DFT results

| formula | symmetry | theory | remark | ΔE relative to Pna21 [meV atom⁻¹] |
|---|---|---|---|---|
| α-quartz SiO2 | P3221 | GGA-PBEsol | doubtful: it includes the strain energy of another functional's geometry | 3.25 |
| zinc germanium nitride | P3m1, no. 156 | GGA-PBE | doubtful: it includes the strain energy of another functional's geometry | 194.0 |